* reduced-density amorphous InGaZnO4 (ρ = 5.53 g cm⁻³), O atom (bonded to 3 Ga; 3.03 Å from the defect) at interstitial H (charge -1; as a hydroxyl; nearest metals Ga at 2.4 Å, Zn at 2.5 Å, Zn at 2.5 Å, Zn at 2.9 Å and Ga at 3.1 Å): LAK on r2SCAN geometries (remark: such values missed their lab check; a learned potential made the glass; it may ionize in a larger cell; metals trap two of the electrons, and in HSE06 such forms are almost never as stable as charge +1; includes a lasting rearrangement of the glass) quadrupole coupling C_Q of ¹⁷O 5.19 MHz